Calculated properties

HSE run on Sc2MoAl2Ga [C2/m] finished: lowest ω_opt(Γ) (< 0 if imaginary) = 129.8 1/cm
GGA-PBEsol run on orthorhombic B4AlSb3As2 [Imm2], +2.25% axial strain along [001] at fixed cross-section finished: lowest ω_opt(Γ) (< 0 if imaginary) = 61.05 1/cm
r²SCAN run on monoclinic Tl2BaSn2Te4 [C2/m], +3% axial strain along [010] at fixed cross-section finished: lowest ω_opt(Γ) (< 0 if imaginary) = 12.59 1/cm
r²SCAN run on rhombohedral HgO (mercury monoxide) [R3m] finished: lowest ω_opt(Γ) (< 0 if imaginary) = 26.11 1/cm
PET-OMAD-S+D3(BJ) (machine-learned potential) run on Zn5Se4Te [I-4m2], +2% biaxial strain in the (100) plane, other dimensions held finished: lowest ω_opt(Γ) (< 0 if imaginary) = 45.09 1/cm
GGA-PBEsol run on Mg3Cu2Ag3 [P-62m] finished: lowest ω_opt(Γ) (< 0 if imaginary) = 67.54 1/cm
r²SCAN run on HfTaSi2C4 [P3m1] finished: lowest ω_opt(Γ) (< 0 if imaginary) = 56.86 1/cm
GGA-PBEsol run on YPdCdGe2 [I-4m2] finished: lowest ω_opt(Γ) (< 0 if imaginary) = 72.50 1/cm